First-principles data

formula	space group	case	theory	remark	result
VCo5	Cmmm, #65	(010) facet, 10.5 Å film	DFT (r2SCAN)	doubtful	work function Φ 4.25 eV
Ni2AgCuAl6	P3m1, #156	(11-20) facet, 8.2 Å film	DFT (r2SCAN)	-	E_surf 1.36 J/m^2
ordered W0.4Mo0.6S1.2Se0.8	Cm, #8	free-standing 2D crystal, 2 layers	r2SCAN+D3(BJ)	-	electron effective mass m* 0.48 m0
Na2CrF4	P21/c, #14	(010) facet, 18.7 Å film	SCAN+rVV10	-	max. atomic spin moment m_s 3.723 μB